Crystal, Functional, Nearest-neighbour C_ads–Mo_surf distance [Å], Nearest-neighbour O_ads–Mo_surf distance [Å], max. C-C bond length (adsorbate) [Å], Longest carbon-oxygen bond length in the adsorbate [Å]
CH3C(O)CHC(CH2)O adsorbate on Mo(321), rev-vdW-DF2, 2.26, 2.06, 1.51, 1.42